Simulation summary

[r2SCAN] AlN (P63mc), (10-14) surface, wurtzite structure, 18.1 Å slab, relaxed in the 1×1 cell, cut between atomic planes 0.38 Å apart, with Al outermost on both sides (remark: the clean faces are a reconstruction, which may need heat to form; may depend on the slab's thickness; on a k-mesh that may miss the band edges): theoretical band gap of the slab (with its surface states) = 0.00 eV
[r2SCAN] rearranged form of bare monoclinic HfO2(001), then modified (O replaced by 2 Br: 0.9 per nm²), recoil ejection of HfBr from the surface, kick along the outward normal to the group HfBr as a whole with ligands that it shared with its neighbours, which has 4 Hf-O and 1 Hf-Br bonds to the surface and whose Hf lies 1.93 Å below the highest atom, 1.06 nm² cell at 0 K (remark: on a coarse k-mesh that may miss the band edges): theoretical band gap of the slab (before the kick) = 3.99 eV
[r2SCAN] hydroxylated anatase TiO2(001), with 4.7 terminal OH per nm², recoil ejection of OH from the surface, 1.28 nm² cell, 0 K, initial velocity along the outward normal given to the whole OH unit, which is anchored by 1 O-Ti bond and whose O sits 0.75 Å below the top atom (remark: on a coarse k-mesh that may miss the band edges): theoretical band gap of the slab (before the kick) = 2.80 eV